First-principles data

When trigonal Sc2InN3 in P-3m1 is calculated with r²SCAN+D3(BJ), the average high-frequency dielectric constant is 8.377, the orientationally averaged refractive index in the long-wavelength limit is 2.894 and the signed birefringence (nε − nω) is -0.049.